Calculated properties

formula  symmetry  case  functional  remark  result
zinc-blende ZnS  F-43m  S-on-Zn antisite defect, charge state 0, C_3v symmetry  RPBE at r2SCAN's lattice  the structure may be metastable in r2SCAN; the structure changed as it relaxed; may depend on the cell's size and k-points  mean S–S distance (defect S to 3 neighbours) 2.334 Å
amorphous SiO2 surface carrying 4.1 × 10¹⁴ OH/cm²  -  band of the Si-O stretch of OH bonded to Si (mixed with the bend of OH bonded to Si; motion of the slab's own bonds; the lower in wavenumber of 2 such; one mode per cell) at the reacting site before the step O-H* + (O)2MoCl3* → (O)3MoCl2* + HCl (earlier: MoCl5 binds at O-H and loses Cl as HCl, then the grafted group loses Cl as HCl to another O-H), 1.5 nm² per periodic cell  r2SCAN+rVV10  such values missed their lab check in r2SCAN+rVV10; one small patch, and a learned potential made the glass; noisy force constants  band position (harmonic approximation) 878 cm^-1
N2H4* → NH2NH* + H* step on the (0001) facet of Ru precovered with 1.3 COD per nm²  -  1.59 nm² cell, cod: 1,5-cyclooctadiene  RPBE//rev-vdW-DF2  any barrier to entering the layer is left out  transition-state energy relative to the gas-phase reactant 0.47 eV
SiC  F-43m  substitutional S on the C site at the Si core of the Lomer edge dislocation, Burgers vector 1/2⟨110⟩, line along ⟨110⟩, glide plane (001), core structure: 5/7 ring, one defect per 12.3 Å of line  HSE06 on r2SCAN geometries  the same calculation in r2SCAN missed its lab check in Si; may be much too strong, as the cell's other dislocations add to the shear; the crystal between the cell's cores is strongly sheared  defect–dislocation binding energy at EF = EV + 0.34 eV, positive for attraction 2.81 eV; defect–dislocation binding energy at EF = EV + 2.18 eV, positive for attraction 3.09 eV
shorted FeCAP made of (001)-oriented Pca21 Hf0.5Zr0.5O2 and W(110) electrodes  -  8 cation planes thick, ordered alloy, bcc W strained to fit the film, abrupt single-domain model, polarization counted from cubic fluorite, with Sc in place of all the outermost cations and 1/2 O removed for each outermost cation at its top interface, polarized toward the top interface, at the interface that the polarization points toward  r2SCAN+rVV10  not checked against measurements; the film became distorted at an interface; the film reconstructed here  O(film)–W(electrode) contacts per unit interface area 8.8 per nm²; shortest distance from a film oxygen atom to an electrode tungsten atom 2.09 Å; mean contact distance d(O_film–W_electrode) 2.17 Å; Sc(film)–W(electrode) contacts per unit interface area 30.3 per nm²; shortest distance from a film scandium atom to an electrode tungsten atom 2.75 Å; mean contact distance d(Sc_film–W_electrode) 3.39 Å
Ce-substituted R3m InGaZnO4 (Ga-site fraction 6.25%, dopant density 7.7×10²⁰ cm⁻³)  -  Ga and Zn on separate crystal planes, periodically arranged neutral dopants, cell fixed to the undoped r2SCAN one, spin-orbit interaction omitted  r2SCAN  not checked against measurements; its carriers are neither clearly free nor bound  mean energy of the minority-spin Ce f level in the conduction band (above the valence band edge) 3.67 eV; bottom of the minority-spin Ce f level in the conduction band (above the valence band edge) 3.40 eV; top of the minority-spin Ce f level in the conduction band (above the valence band edge) 4.15 eV; filling of the minority-spin Ce f level in the conduction band 0.0 %; share on Ce of the minority-spin Ce f level in the conduction band 88 %
surface step ZrI4* + AlCl2* → AlCl2I* + ZrI3* at the Al-terminated (110) facet of D0_23-type ZrAl3  -  -  harmonic transition-state theory on optB88-vdW//rev-vdW-DF2  the same calculation in rev-vdW-DF2 missed its lab check on barriers  log10 of the forward rate constant in s⁻¹ at 200 °C, per site at unit coverages 8.4; log10 of the forward rate constant in s⁻¹ at 300 °C, per site at unit coverages 9.1; log10 of the forward rate constant in s⁻¹ at 400 °C, per site at unit coverages 9.6; 300 °C reverse rate constant per site at unit coverages, log10(k/s⁻¹) 10.7
amorphous In-Ga oxide (In:Ga = 3:1)  -  O atom (bonded to 3 In; 3.73 Å from the defect) at interstitial H (charge -1; as H on metal; nearest metals In at 1.8 Å, In at 1.9 Å, Ga at 2.8 Å, In at 3.1 Å and In at 3.4 Å)  HSE06 on r2SCAN geometries  such values missed their lab check; a learned potential made the glass; usually not the lowest form at this charge  NQCC C_Q for ¹⁷O 5.52 MHz
zb-AlN:Be,Sn with Be on 25% and Sn on 25% of cation sites  -  stress-free, Al24Be12Sn12N48 SQS supercell, one configuration  HSE06 on r2SCAN+rVV10 geometries  not checked against measurements  energy difference from the wurtzite phase, E − E_wurtzite 33.3 meV per formula unit
film of Al2O3 on SiO2-covered Si(001)  -  Si atom (bonded to 3 Si at 2.40 to 2.46 Å; 0.0 Å from the defect's centre; 0.2 Å into the Si from the Si/SiO2 interface at the channel's upper face) at a Si dangling bond (backed by three Si) (charge -1; 0.2 Å into the Si from the Si/SiO2 interface at the channel's upper face) in a stack  r2SCAN ΔSCF on HSE06 geometries  atoms' shifts narrowly missed their lab check; one small model of the interface; the frozen core made Si's shifts 12% too large in test molecules  Si 2p core-level binding-energy shift ΔEB from the average peak position inside the pristine silicon -1.22 eV
polar orthorhombic (Pca21) Hf0.5Zr0.5O2 with Be on 3.12% of the cation sites and compensating vacancies on 1.56% of the O sites  -  (001) film at -2% biaxial strain, one quasi-random Zr16Hf15BeO63 cell, uniform polarization reversal with the polar and spacer layers swapping roles  HSE06 on r2SCAN+rVV10 geometries  not checked against measurements  ferroelectric switching barrier 54.1 meV per formula unit
MoP  P-6m2  vacancy-mediated K diffusion, substitutional on the Mo site, paired with a Mo vacancy, chemical potentials limited by the elemental phases or spontaneous vacancy formation, competing compounds neglected  PBEsol on r2SCAN geometries  the same calculation in r2SCAN missed its lab check; a structure wasn't relaxed in its final electronic state; an upper bound; diffusion in real samples may be far faster  Ea for diffusion, equilibrium cv, Mo-rich 6.07 eV; Ea for diffusion, equilibrium cv, P-rich 4.54 eV
the reaction O2* → 2 O* on Ir(211) precovered with 1.6 (Cp) per nm²  -  1.82 nm² cell  harmonic transition-state theory on rev-vdW-DF2  this method missed its lab check on clean surfaces' barriers  log10 k_fwd (s⁻¹) at 200 °C 12.8; log10 k_fwd (s⁻¹) at 300 °C 12.8; log10 k_fwd (s⁻¹) at 400 °C 12.8; 300 °C reverse rate constant per site at unit coverages, log10(k/s⁻¹) -9.7
monoclinic ZrO2  P21/c  C on O's site next to Ga on Zr's site, charge +3, on the O site with 3 Zr at 2.05 to 2.16 Å, atom: O with 1 C at 1.28 Å and 2 Zr at 2.17 to 2.43 Å, 1.3 Å from the defect  PBEsol ΔSCF on r2SCAN geometries  such values missed their lab check  O 1s binding energy shift with respect to the corresponding site in the pristine bulk 3.26 eV; O 1s BE shift referenced to the mean over O sites in the pristine host 3.04 eV
amorphous oxide of Ga and Zn in the atomic ratio 2:1  -  O atom (bonded to 2 Ga and 1 Zn; 3.93 Å from the defect) at interstitial H (charge -1; as H on metal; nearest metals Zn at 1.6 Å, Ga at 1.8 Å, Ga at 2.9 Å, Zn at 3.1 Å and Zn at 3.2 Å)  HSE06 on r2SCAN geometries  such values missed their lab check; a learned potential made the glass; usually not the lowest form at this charge  NQCC C_Q for ¹⁷O 5.74 MHz
bare wurtzite ZnO(10-10)  -  C atom (in CH3Al; bonded to 3 H and Al) of the adsorbed product of the step AlMe2* → AlMe* + Me* (earlier: AlMe3 monomer dissociates at its bond to Me), coverage 0.75 per nm²  HSE06 ΔSCF on r2SCAN+rVV10 geometries  its lab check passed, but had no case like this; the product may have lower forms  C 1s binding energy (referenced to the vacuum level of the adsorbate-free surface, calibrated to one measured line) 288.86 eV
AlN  P63mc  ordered alloy with O on 1 of 8 N sites, wurtzite structure, neutral Al8N7O cell of symmetry Cm, in shear on (10-10) along [-12-10], other stresses relaxed  HSE06 on r2SCAN geometries  not checked against measurements; the cell distorts with no load, and only one orientation of that was followed; earlier instabilities weren't tested  theoretical shear strength estimated at the r2SCAN peak-stress strain 17.3 GPa
uncovered (111) face of rhodium  -  band of the rock of CH3 bonded to C (mixed with the twist of CH2 bonded to C and Zn; twist of CH2 bonded to C and Rh; the highest in wavenumber of 4 such; 2 modes per cell) at the reacting site after the step ZnEt2 → ZnEt* + Et*, 1.0 nm² per periodic cell  rev-vdW-DF2  such values missed their lab check in r2SCAN+rVV10; the product may have lower forms  intensity-weighted band center in the harmonic approximation 1189 cm^-1
a single Ag adatom on Ag(111) under 1.5% of biaxial tension  -  -  transition-state theory on PBEsol with r2SCAN+rVV10's prefactor  not checked against measurements; only a scale, as the barrier is under 3 kT  rate constant k_hop(25 °C) per path, easiest direction 8.3e+10 s⁻¹; rate constant k_hop(100 °C) per path, easiest direction 1.5e+11 s⁻¹; rate constant k_hop(250 °C) per path, easiest direction 2.8e+11 s⁻¹; rate constant k_hop(400 °C) per path, easiest direction 4e+11 s⁻¹
amorphous As2Se3  -  reaction As-As + HCl → As-Cl + H-As of one molecule with one As-As bond, at one 2.55 Å bond picked for a low transition state, with the attacked As bonded to 2 Se and 1 As, and the leaving As to 1 Se and 2 As at angles of 85° and 101° to the bond  r2SCAN on r2SCAN+rVV10 geometries  the same calculation in r2SCAN+rVV10 missed its lab check on reaction energies; a learned potential made the glass  E(product) − E(empty glass) − E(free molecule) 0.31 eV
wurtzite GaN  P63mc  Cd on Ga's site next to S on N's site, charge 0, Cs symmetry, local vibrational mode: the 2nd highest of 3, in a phonon gap  r2SCAN  its lab check passed, but had no case like this  isotopic shift of the harmonic frequency on replacing the defect's ³²S with ³⁴S -9.4 cm^-1
amorphous oxide of In and Ga in the atomic ratio 2:1  -  O atom (bonded to 3 In; 2.76 Å from the defect) (the lower in coupling of 2 such) at an O vacancy holding one H (charge +1; as H on metal; the missing O was bonded to 2 In and 1 Ga; nearest metals Ga at 1.9 Å, In at 2.1 Å, In at 2.2 Å, In at 3.4 Å and In at 3.6 Å)  HSE06 on r2SCAN geometries  such values missed their lab check; a learned potential made the glass  NQCC C_Q for ¹⁷O 2.72 MHz
SiICH3 adsorbed on Sc/Si-terminated ScSi(010) (axes c < a < b)  -  -  RPBE//rev-vdW-DF2  the same calculation in rev-vdW-DF2 missed its lab check; some starts fell apart, so it may be short-lived  ΔE_form (ref. CH4(g), SiH4(g), HI(g), H2(g)) 0.63 eV
reaction Si3H8* → SiH3SiH2* + SiH3* on Ni/Si-terminated NiSi(111) precovered with 1.9 (Cp) per nm²  -  slab cell with a surface area of 1.54 nm²  rev-vdW-DF2  this method missed its lab check on clean surfaces' barriers; the clean surface's cell may differ in width  transition-state energy relative to that on the clean surface, both referenced to the gas phase 0.23 eV